Computed values

underdense amorphous InGaZnO4 of density 4.75 g/cm³, O atom (bonded to 1 In and 2 Ga; 3.83 Å from the defect) at interstitial H (charge -1; as a hydroxyl; nearest metals In at 2.5 Å, Zn at 2.7 Å, Zn at 2.7 Å, In at 3.6 Å and Ga at 3.6 Å) by LAK on r2SCAN geometries (remark: such values missed their lab check; a learned potential made the glass; metals trap two of the electrons, and in HSE06 such forms are almost never as stable as charge +1) → ¹⁷O quadrupole coupling constant (C_Q) -5.07 MHz
amorphous indium-zinc oxide (1:2 In:Zn), O atom (bonded to 2 In and 1 Zn; to 2 In and 2 Zn without the defect; 3.92 Å from the defect) at an O vacancy holding one H (charge +1; as H on metal; the missing O was bonded to 2 In and 1 Zn; nearest metals Zn at 1.8 Å, In at 2.0 Å, In at 2.3 Å, In at 3.2 Å and Zn at 3.5 Å) by HSE06 on r2SCAN geometries (remark: such values missed their lab check; a learned potential made the glass; the sign means little, as η is near 1) → ¹⁷O quadrupole coupling constant (C_Q) 4.09 MHz
amorphous indium-zinc oxide (1:5 In:Zn), O atom (bonded to 2 In and 2 Zn; 2.75 Å from the defect) at an O vacancy holding one H (charge -1; as H on metal; the missing O was bonded to 1 In and 3 Zn; nearest metals Zn at 1.9 Å, Zn at 2.0 Å, Zn at 2.1 Å, In at 2.6 Å and Zn at 3.1 Å) by LAK on r2SCAN geometries (remark: such values missed their lab check; a learned potential made the glass; metals trap two of the electrons, and in HSE06 such forms are almost never as stable as charge +1) → ¹⁷O quadrupole coupling constant (C_Q) 1.67 MHz
amorphous 2:1:3 indium-gallium-zinc oxide, O atom (bonded to 1 In, 1 Ga and 2 Zn at 2.04 to 2.13 Å), defect-free quenched configuration #6 by HSE06 on r2SCAN geometries (remark: such values missed their lab check; a learned potential made the glass) → ¹⁷O quadrupole coupling constant (C_Q) 2.94 MHz
amorphous indium-zinc oxide (5:1 In:Zn), O atom (bonded to 4 In; 2.75 Å from the defect) at interstitial H (charge -1; as a hydroxyl; nearest metals Zn at 2.2 Å, In at 2.3 Å, In at 2.6 Å, In at 2.8 Å and In at 3.4 Å) by HSE06 on r2SCAN geometries (remark: such values missed their lab check; a learned potential made the glass; it may ionize in a larger cell; metals trap two of the electrons, and in HSE06 such forms are almost never as stable as charge +1) → ¹⁷O quadrupole coupling constant (C_Q) -2.24 MHz
amorphous 1:4:1 indium-gallium-zinc oxide, O atom (bonded to 1 In and 2 Ga at 1.84 to 2.19 Å), defect-free quenched configuration #8 by r2SCAN meta-GGA (remark: such values missed their lab check; a learned potential made the glass) → ¹⁷O quadrupole coupling constant (C_Q) 5.21 MHz, quadrupole asymmetry parameter η 0.58
amorphous In-Ga oxide (In:Ga = 1:5), O atom (bonded to 1 In and 2 Ga; 3.58 Å from the defect) at interstitial H (charge -1; as H on metal; nearest metals Ga at 1.9 Å, In at 1.9 Å, Ga at 3.0 Å, Ga at 3.2 Å and Ga at 3.5 Å) by HSE06 on r2SCAN geometries (remark: such values missed their lab check; a learned potential made the glass; usually not the lowest form at this charge) → ¹⁷O quadrupole coupling constant (C_Q) 5.38 MHz
amorphous In-Ga oxide (In:Ga = 1:2), O atom (bonded to 2 In and 1 Ga; 3.91 Å from the defect) at interstitial H (charge +1; as a hydroxyl; nearest metals Ga at 2.2 Å, Ga at 2.4 Å, Ga at 2.5 Å, In at 2.9 Å and Ga at 3.3 Å) by r2SCAN meta-GGA (remark: such values missed their lab check; a learned potential made the glass) → ¹⁷O quadrupole coupling constant (C_Q) 3.98 MHz, quadrupole asymmetry parameter η 0.48
amorphous 3:1:1 indium-gallium-zinc oxide, O atom (bonded to 2 In and 1 Ga at 1.87 to 2.16 Å) (the lower in coupling of 2 such), defect-free quenched configuration #6 by r2SCAN meta-GGA (remark: such values missed their lab check; a learned potential made the glass) → ¹⁷O quadrupole coupling constant (C_Q) 2.63 MHz, quadrupole asymmetry parameter η 0.56
amorphous gallium-zinc oxide (1:2 Ga:Zn), O atom (bonded to 1 Ga and 2 Zn at 1.85 to 2.00 Å), defect-free quenched configuration #7 by HSE06 on r2SCAN geometries (remark: such values missed their lab check; a learned potential made the glass) → ¹⁷O quadrupole coupling constant (C_Q) 4.47 MHz
amorphous gallium-zinc oxide (5:1 Ga:Zn), O atom (bonded to 3 Ga; 3.75 Å from the defect) at an O vacancy with one H 2.0 Å away (charge -1; as H on metal; the missing O was bonded to 3 Ga; the metals nearest to the vacant site are Ga at 1.2 Å, Ga at 1.5 Å, Ga at 2.9 Å, Ga at 3.3 Å and Ga at 3.5 Å) by r2SCAN meta-GGA (remark: such values missed their lab check; a learned potential made the glass; metals trap two of the electrons; includes a lasting rearrangement of the glass) → ¹⁷O quadrupole coupling constant (C_Q) 4.48 MHz, quadrupole asymmetry parameter η 0.71
amorphous 2:1:2 indium-gallium-zinc oxide, O atom (bonded to 2 In and 2 Zn; 3.05 Å from the defect) at an O vacancy with one H 2.2 Å away (charge -1; as H on metal; the missing O was bonded to 3 In and 1 Ga; the metals nearest to the vacant site are Ga at 1.6 Å, In at 2.2 Å, In at 2.5 Å, In at 2.5 Å and Ga at 3.4 Å) by HSE06 on r2SCAN geometries (remark: such values missed their lab check; a learned potential made the glass; it may ionize in a larger cell; metals trap two of the electrons, and in HSE06 such forms are almost never as stable as charge +1) → ¹⁷O quadrupole coupling constant (C_Q) 1.33 MHz
amorphous gallium-zinc oxide (1:5 Ga:Zn), O atom (bonded to 1 Ga and 3 Zn; 3.58 Å from the defect) at interstitial H (charge -1; as H on metal; nearest metals Zn at 1.6 Å, Zn at 1.8 Å, Zn at 3.0 Å, Zn at 3.0 Å and Zn at 3.2 Å) by LAK on r2SCAN geometries (remark: such values missed their lab check; a learned potential made the glass; usually not the lowest form at this charge) → ¹⁷O quadrupole coupling constant (C_Q) 2.51 MHz
amorphous 5:1:3 indium-gallium-zinc oxide, O atom (bonded to 3 In and 1 Zn; 3.04 Å from the defect) at an O vacancy with one H 2.4 Å away (charge -1; as H on metal; the missing O was bonded to 2 In, 1 Ga and 1 Zn; the metals nearest to the vacant site are In at 1.5 Å, In at 1.8 Å, Zn at 2.6 Å, Ga at 2.9 Å and Zn at 3.7 Å) by r2SCAN meta-GGA (remark: such values missed their lab check; a learned potential made the glass; it may ionize in a larger cell; metals trap two of the electrons, and in HSE06 such forms are almost never as stable as charge +1) → ¹⁷O quadrupole coupling constant (C_Q) -1.52 MHz, quadrupole asymmetry parameter η 0.80
amorphous indium-gallium oxide (3:1 In:Ga), O atom (bonded to 2 In and 1 Ga; 3.25 Å from the defect) at interstitial H (charge -1; as a hydroxyl; nearest metals Ga at 2.3 Å, In at 2.4 Å, Ga at 2.6 Å, In at 2.6 Å and In at 3.4 Å) by r2SCAN meta-GGA (remark: such values missed their lab check; a learned potential made the glass; it may ionize in a larger cell; metals trap two of the electrons, and in HSE06 such forms are almost never as stable as charge +1) → ¹⁷O quadrupole coupling constant (C_Q) 5.26 MHz, quadrupole asymmetry parameter η 0.11
amorphous In-Zn oxide (In:Zn = 1:1), O atom (bonded to 1 In and 2 Zn at 1.92 to 2.04 Å), defect-free, quenched sample 7 by r2SCAN meta-GGA (remark: such values missed their lab check; a learned potential made the glass) → ¹⁷O quadrupole coupling constant (C_Q) 6.32 MHz, quadrupole asymmetry parameter η 0.51
amorphous gallium-zinc oxide (2:1 Ga:Zn), O atom (bonded to 2 Ga and 2 Zn; 2.21 Å from the defect) at an O vacancy (charge +2; the missing O was bonded to 2 Ga and 2 Zn; nearest metals Ga at 2.1 Å, Ga at 2.3 Å, Zn at 2.4 Å, Zn at 2.7 Å and Ga at 3.6 Å) by LAK on r2SCAN geometries (remark: such values missed their lab check; a learned potential made the glass) → ¹⁷O quadrupole coupling constant (C_Q) -3.34 MHz
amorphous indium-gallium oxide (2:1 In:Ga), O atom (bonded to 3 In and 1 Ga; 3.48 Å from the defect) at interstitial H (charge -1; as a hydroxyl; nearest metals Ga at 2.3 Å, Ga at 2.4 Å, In at 2.6 Å, In at 2.8 Å and Ga at 3.0 Å) by r2SCAN meta-GGA (remark: such values missed their lab check; a learned potential made the glass; it may ionize in a larger cell; metals trap two of the electrons, and in HSE06 such forms are almost never as stable as charge +1; includes a lasting rearrangement of the glass) → ¹⁷O quadrupole coupling constant (C_Q) -3.14 MHz, quadrupole asymmetry parameter η 0.43
amorphous 1:1:4 indium-gallium-zinc oxide, O atom (neighbours Ga at 1.85 Å (which has 4 O), Zn at 1.94 Å (4 O), In at 2.13 Å (3 O); 2.68 Å from the defect) at an O vacancy holding one H (charge -1; as H on metal; the missing O was bonded to 1 In and 2 Zn; nearest metals Zn at 1.6 Å, Zn at 1.8 Å, In at 1.8 Å, Zn at 2.8 Å and In at 2.9 Å) by LAK on r2SCAN geometries (remark: such values missed their lab check; a learned potential made the glass; metals trap two of the electrons, and in HSE06 such forms are almost never as stable as charge +1) → ¹⁷O quadrupole coupling constant (C_Q) 4.31 MHz, quadrupole asymmetry parameter η 0.87
amorphous 1:1:2 indium-gallium-zinc oxide, O atom (neighbours Ga at 1.91 Å (which has 4 O), Ga at 1.98 Å (4 O), In at 2.19 Å (5 O), In at 2.26 Å (6 O); 2.0 Å from the defect) at an O vacancy (charge +2; the missing O was bonded to 1 In and 2 Ga; nearest metals Ga at 1.8 Å, In at 2.4 Å, Ga at 2.7 Å, Ga at 3.2 Å and In at 3.6 Å) by LAK on r2SCAN geometries (remark: such values missed their lab check; a learned potential made the glass) → ¹⁷O quadrupole coupling constant (C_Q) -2.19 MHz, quadrupole asymmetry parameter η 0.56
amorphous indium-gallium oxide (1:1 In:Ga), O atom (bonded to 2 In and 2 Ga; 3.30 Å from the defect) at interstitial H (charge +1; as a hydroxyl; nearest metals Ga at 2.3 Å, Ga at 2.5 Å, In at 2.7 Å, In at 2.8 Å and Ga at 3.3 Å) by r2SCAN meta-GGA (remark: such values missed their lab check; a learned potential made the glass; includes a lasting rearrangement of the glass) → ¹⁷O quadrupole coupling constant (C_Q) 2.82 MHz, quadrupole asymmetry parameter η 0.70
amorphous 2:3:1 indium-gallium-zinc oxide, O atom (bonded to 2 Ga and 1 Zn; 3.47 Å from the defect) at an O vacancy holding one H (charge -1; as H on metal; the missing O was bonded to 1 In, 2 Ga and 1 Zn; nearest metals Zn at 1.6 Å, Ga at 2.0 Å, Ga at 2.1 Å, In at 2.5 Å and Ga at 2.9 Å) by r2SCAN meta-GGA (remark: such values missed their lab check; a learned potential made the glass; it may ionize in a larger cell; metals trap two of the electrons, and in HSE06 such forms are almost never as stable as charge +1) → ¹⁷O quadrupole coupling constant (C_Q) 4.81 MHz, quadrupole asymmetry parameter η 0.53
a-Ga2O3, O atom (bonded to 3 Ga; 2.95 Å from the defect) at interstitial H (charge -1; as H on metal; nearest metals Ga at 1.6 Å, Ga at 2.0 Å, Ga at 3.1 Å, Ga at 3.6 Å and Ga at 3.6 Å) by r2SCAN meta-GGA (remark: such values missed their lab check; a learned potential made the glass; usually not the lowest form at this charge) → ¹⁷O quadrupole coupling constant (C_Q) 4.96 MHz, quadrupole asymmetry parameter η 0.48
amorphous In-Ga-Zn oxide (In:Ga:Zn = 4:1:1), O atom (bonded to 2 In and 1 Ga; 3.18 Å from the defect) at interstitial H (charge -1; as H on metal; nearest metals Zn at 1.6 Å, In at 2.4 Å, Ga at 2.9 Å, In at 3.0 Å and In at 3.0 Å) by HSE06 on r2SCAN geometries (remark: such values missed their lab check; a learned potential made the glass; usually not the lowest form at this charge) → ¹⁷O quadrupole coupling constant (C_Q) 3.71 MHz